Calculated properties

1. ZrNbV4Ir2 (Pm): AM05 (remark: doubtful: it includes the strain energy of another functional's geometry) ΔEf -0.38 eV atom⁻¹
2. TaWMo2C4 (11-20) surface (P3m1, trigonal), 5.8 Å thin film: PBEsol electron work function 4.30 eV